Simulation summary

reaction Mo((CH3)3CN)2Cl2* + O* → Mo(CH3C(CH2)(CH3)N)((CH3)3CN)Cl2* + OH* on Mo(110) | rev-vdW-DF2 (remark: this method missed its lab check) | Ea relative to separately adsorbed reactants 1.31 eV
CH3C(C)CCH3* + O* → CH3C(C)CCH2* + OH* on Ru(0001) | r²SCAN+rVV10//rev-vdW-DF2 (remark: the same calculation in rev-vdW-DF2 missed its lab check) | Ea relative to separately adsorbed reactants 1.42 eV